DFT results

Mo2Te3Se (P2_1/m)
functional: r2SCAN+rVV10
K0: 41 GPa

CoTi2S4 (cobalt titanium sulfide) (C2/m)
functional: r2SCAN
K0: 83 GPa